Simulation summary

compound & space group & system & theory & remark & result \\
\hline
Ba2SrY3Ag3Sn3 & Imm2 & - & HSE06 & - & volume per atom 29.7 Å³ per atom \\
C8H6Te2 & P21/c & - & TM & doubtful: it includes the strain energy of another functional's geometry & enthalpy of formation 0.18 eV/atom \\
Li$_{2}$InBiBr$_{6}$ & R$\bar{3}$ & - & r2SCAN & - & theoretical bandgap 2.68 eV \\
Mo$_{2}$RuCo & P4/mmm & - & v2-sregTM & - & density of states within about 0.2 eV of the Fermi energy 0.863 states/eV per atom; average Fermi velocity 5.100 10⁵ m/s \\
Y$_{2}$Si$_{2}$O$_{7}$ & Fd$\bar{3}$m & -1% uniaxial strain along [110] & PBEsol & doubtful & hole effective mass (harmonic mean over directions) 1.459 mₑ \\
GeHf$_{4}$S$_{7}$Se$_{3}$ & P3m1 & - & r²SCAN+rVV10 & - & volume per atom 22.6 Å³ per atom \\
LaIr$_{2}$Zn$_{2}$ & I4/mmm & - & PBEsol & - & volume per atom 18.1 Å³ per atom \\
TeAs$_{2}$ & P$\bar{3}$m1 & +1.5% uniaxial strain along [1-100] & SCAN+rVV10 & - & theoretical bandgap 0.00 eV \\
alpha-Ga$_{2}$O$_{3}$ & - & -1.2% biaxial strain in the (10-10) plane & PBEsol & doubtful & hole effective mass (harmonic mean over directions) 1.380 mₑ \\
Ga$_{4}$TaNb$_{3}$O$_{16}$ & C2 & -2.4% uniaxial strain along [001] & GW (G₀W₀@r²SCAN) & - & theoretical direct gap E$_{g}$,dir 5.006 eV \\
CrFePt2 & Pmm2 & - & PBEsol+DMFT & not the ground state & maximum long-time d-shell magnetic moment in the paramagnetic phase 2.076 μ_B; largest instantaneous d-electron local moment 2.533 μ_B \\
ZrIrSi & Pnma & on the lattice of NbIrSi & BLYP & - & density of states within about 0.4 eV of the Fermi energy 0.527 states/eV per atom \\